1. o-hafnium oxide in Pca21, Al_Hf–N_O, lowest-energy configuration for each charge state: r2SCAN (remark: not checked against measurements) V_rel (q = +3, E_F = VBM) 2.4 Å3, relaxation volume in charge state +3 with the Fermi level at the conduction band minimum 7.7 Å3
2. bare Ru(0001), reaction Ru(PhEt)(Et-chd) → Ru(PhEt)* + Et-chd* (Ru(PhEt)(Et-chd) = (1-ethyl-1,4-cyclohexadiene)(ethylbenzene)ruthenium) at a full inhibitor layer of butanethiol (bound by BuSH → C4H9S* + ½ H2; 5.7 per nm²), less one molecule per cell,, 1.57 nm² cell, gas at 10 Pa: transition-state theory on optB88-vdW//r2SCAN+rVV10 (remark: not checked against measurements; from a constrained structure, not a true saddle; with estimated vibrations) Arrhenius E_a of the reaction from the adsorbed state at 250 °C 5.26 eV, log10 of the rate constant from the adsorbed state in s⁻¹ at 250 °C -35.7, log10 of the reactive sticking probability at 250 °C -45.7
3. bixbyite In2O3 in Ia-3, Cu migration by the interstitial mechanism, path: the lowest for long-range travel, charge +2: PBEsol (remark: a rival form or path lies close; the supercell may bias an open shell's anisotropy; not checked against measurements) dE_m/dε for in-plane biaxial strain, (001) plane (ε > 0 in tension, min. over orientations) -58 meV/%, dE_m/dε for in-plane biaxial strain, (001) plane (ε > 0 in tension, max. over orientations) -25 meV/%, lowest (signed) strain coefficient of the migration energy among orientations, under uniaxial tension along [110] -37 meV/%, largest (most positive) strain coefficient of the migration energy among orientations, under uniaxial tension along [110] 0 meV/%
4. amorphous InGaZnO4 of low density (5.24 g/cm³), In atom (bonded to 5 O; 3.39 Å from the defect) at interstitial H (charge -1; as H on metal; nearest metals In at 1.8 Å, In at 2.9 Å, Zn at 3.3 Å, In at 3.4 Å and Zn at 3.5 Å): r2SCAN (remark: not checked against measurements; a learned potential made the glass; usually not the lowest form at this charge; without the cell's charged background, about 0.2 eV higher per unit of positive charge; with the core hole its sign may differ) In 1s binding energy shift in the initial-state approximation, relative to the In mean in the pristine film -0.34 eV, initial-state In 1s core-level binding energy shift relative to the same atom in the defect-free structure -0.01 eV
5. H2S adsorbed on bare α-quartz SiO2(0001), closed by siloxane bridges, coverage 0.70 per nm², intact: ωB97M-V//r2SCAN+rVV10 (remark: not checked against measurements) ΔE_ads (negative means binding) -0.19 eV
6. amorphous indium gallium zinc oxide with an atomic ratio of In:Ga:Zn = 2:2:1, O atom (of a hydroxyl; neighbours Zn at 1.99 Å (which has 4 O), Ga at 2.05 Å (5 O), In at 2.24 Å (4 O); H at 0.977 Å; 0.98 Å from the defect) at interstitial H (charge -1; as a hydroxyl; nearest metals Ga at 2.3 Å, In at 2.4 Å, In at 2.4 Å, Zn at 2.5 Å and Ga at 2.5 Å): r2SCAN (remark: such values missed their lab check; a learned potential made the glass; it may ionize in a larger cell; metals trap two of the electrons, and in HSE06 such forms are almost never as stable as charge +1) ¹⁷O quadrupole coupling constant (C_Q) -5.39 MHz, quadrupole asymmetry parameter η 0.71
7. reaction Ta((CH3)3CN)(N(CH3)2)* → Ta(N(CH3)2)* + (CH3)3CN* on Al-terminated Al3Ta(110): harmonic transition-state theory on rev-vdW-DF2 (remark: this method missed its lab check on barriers) log10 k_f(200 °C) in s⁻¹ -5.2, log10 k_f(300 °C) in s⁻¹ -2.0, log10 k_f(400 °C) in s⁻¹ 0.2, log10 of the reverse rate coefficient in s⁻¹ per surface site at 300 °C, for unit coverages of the reacting species 6.4
8. silicon (Si) in Fd-3m, 30° Shockley partial dislocation, Burgers vector 1/6⟨112⟩, line along ⟨110⟩, glide plane (111), core structure: glide set, with its core atoms paired along the line, dipole array with cores 18 Å apart: dielectric-dependent r2SCAN hybrid on r2SCAN geometries (remark: not checked against measurements) E_core + E_el + E_SF per unit length of dislocation 0.435 eV/Å